compound & system & method & remark & Si–O bond length [angstrom] & Si–C bond length [angstrom] & r(Si_surf–O_ads) [angstrom] \\
\hline
α-cristobalite SiO2(101) with 2.4 OSiMe3 and 2.4 OH per nm² & surface Si atom (bonded to O and 2 C, and to O of the adsorbate; 1.5 Å below the adsorbate-free surface's top heavy atom) beside reacted atomic O (turned into CH3O (with CH3 from the slab, on Si)), coverage 0.61 per nm² & r²SCAN+rVV10 & one of several forms of this termination; other products may be lower & 1.63 & 1.85 & 1.66 \\